Calculated properties

At the SevenNet-0 (machine-learned potential) level, the Fe-Pt-Pd-Ni compound FePtPd3Ni3 [No. 115] shows a shear modulus (Hill average) of 30.45 GPa, a Young's modulus (Hill average) of 86.69 GPa, an elastic constant C11 of 210.7 GPa, an elastic constant C12 of 207.0 GPa, an elastic constant C13 of 162.5 GPa and an elastic constant C33 of 222.4 GPa.

At the PBEsol level, La2ScGaO6 [P21/c] (on the lattice of La2ScInO6) shows a shear modulus (Hill average) of 61.87 GPa and a Young's modulus (Hill average) of 157.3 GPa.